Computed values

r2SCAN on HSE06 geometries predicts that substitutional S on the O site neighboring substitutional S on the O site in ZnO (zinc oxide) (charge +1, spin 1/2, about Cs symmetry, nucleus: S with 4 Zn at 2.27 to 2.34 Å, part of the defect and with the most spin, mean of 2 alike) (remark: this charge is never the stable one) has a quadrupole coupling eQVzz/h of ³³S of -14.1 MHz and a net spin on the atom (in its Voronoi cell) of 0.274 electrons.
DD-PBE0 on HSE06 geometries predicts that substitutional S on the C site neighboring substitutional S on the C site in 4H-SiC (4H polytype, charge +1, spin 1/2, on the hexagonal site of C and the quasi-cubic site of C, about Cs symmetry, nucleus: S with 4 Si at 2.12 to 2.29 Å, part of the defect, 2.29 Å from the atom with the most spin) has a quadrupole coupling eQVzz/h of ³³S of 4.14 MHz and a net spin on the atom (in its Voronoi cell) of 0.019 electrons.
r2SCAN on HSE06 geometries gives substitutional S on the O site neighboring substitutional Be on the Ga site in β-Ga2O3 (C2/m, monoclinic) (charge 0, spin 1/2, on the Ga site with 4 O at a mean 1.84 Å and the O site with 3 Ga at a mean 1.91 Å, about Cs symmetry, nucleus: S with 1 Be at 2.17 Å and 2 Ga at 2.32 Å, part of the defect and with the most spin) (remark: this charge is never the stable one) a quadrupole coupling eQVzz/h of ³³S of -33.4 MHz and a net spin on the atom (in its Voronoi cell) of 0.685 electrons.
r2SCAN on HSE06 geometries gives N on As's site next to S on As's site in zinc-blende GaAs (F-43m) (charge 0, spin 1/2, about Cs symmetry, nucleus: S with 4 Ga at 2.42 to 2.72 Å, part of the defect, 2.72 Å from the atom with the most spin) (remark: this charge is never the stable one; probably depends on the cell's size) a quadrupole coupling eQVzz/h of ³³S of 7.49 MHz and a net spin on the atom (in its Voronoi cell) of 0.052 electrons.
r2SCAN on HSE06 geometries predicts that a vacancy on the Si sublattice neighboring substitutional S on the O site in alpha-quartz SiO2 (charge -1, spin 1/2, about C1 symmetry, nucleus: S with 1 O at 1.63 Å and 1 Si at 2.26 Å, part of the defect and with the most spin) (remark: this charge is never the stable one) has a quadrupole coupling eQVzz/h of ³³S of -44.1 MHz and a net spin on the atom (in its Voronoi cell) of 0.557 electrons.